DFT results

PBE+U run on Pr3GaC in Pm-3m, no. 221 finished: density of states within about 0.2 eV of the Fermi level = 0.618 states/eV per atom, spin polarisation near the Fermi level = 0.60 %, largest spin moment on one atom = 1.945 μB
PET-OMat-S (machine-learned potential) run on InGaAlAs3 in P3m1, no. 156 finished: elastic constant C44 = 28.51 GPa, Poisson's ratio (Hill average) = 0.262, Vickers hardness (empirical estimate) = 4.864 GPa, longitudinal speed of sound in a polycrystal = 4.599 km/s, transverse speed of sound in a polycrystal = 2.614 km/s, elastic Debye temperature = 293.5 K